Simulation summary

r2SCAN gives B on the Mg site in periclase (MgO) (charge +1, C3v symmetry, local vibrational mode: the highest of 3, 2-fold degenerate) a mode kinetic energy fraction on the defect B of 0.74, a KE(O)/KE(mode) for O at 1.41 Å from defect B (maximum over 3 such atoms) of 0.08, a mode kinetic energy fraction on O at 1.41 Å from the defect B atom (2nd highest value among 3 such neighbors) of 0.08 and a kinetic energy distribution (KED) fraction for the 3rd most contributing of 3 O atoms located 1.41 Å from the defect B of 0.07.
r2SCAN predicts that a Ti–H defect pair (Ti(Hf)–H(i)) in hafnium zirconium oxide HfZrO4 (Pc) (polar orthorhombic phase, Hf and Zr in alternate (001) planes, charge 0, C1 symmetry, local vibrational mode: the 2nd highest of 3, a bend or wag of H across its bond to O) has a mode kinetic energy fraction on the defect H of 0.92 and a modal KE fraction (O neighbour, 0.97 Å from defect H) of 0.02.
r2SCAN predicts that Li on Ga's site next to Si on Ga's site in wurtzite GaN (P63mc) (charge 0, Cs symmetry, local vibrational mode: the 10th highest of 11, in a phonon gap) has a mode kinetic energy fraction on the defect Li of 0.32, a mode kinetic energy fraction on N at 1.97 Å from the defect Li atom (higher value of 2 such neighbors) of 0.18, a mode kinetic energy fraction on N at 1.97 Å from the defect Li atom (lower value of 2 such neighbors) of 0.16 and a polar angle θ of the displacement relative to c (defect Li) of 84 °.
r2SCAN predicts that a P–Se defect pair (P(In)–Se(P)) in zinc-blende InP (charge +1, C3v symmetry, local vibrational mode: the 3rd highest of 5, mostly of atoms other than the defect's P, 2-fold degenerate, in a phonon gap) has a fraction of the mode's kinetic energy on one P atom 2.27 Å from the defect P (largest among 3 such atoms) of 0.20, an E_kin(atom)/E_kin(mode) for P at 2.27 Å from the defect P (rank 2 of 3 such atoms, largest share first) of 0.18, a KE_atom/KE_mode for P at 2.27 Å from the defect P (rank 3 of 3 such atoms, largest share first) of 0.18, a mode kinetic energy fraction on the top contributor of 4 nearby P atoms of 0.06, a normalized kinetic energy distribution (KED) weight of the P atom contributing 2nd most to the mode out of 4 nearby of 0.04 and a mode kinetic energy fraction on the 3rd-largest contributor of 4 nearby P atoms of 0.04.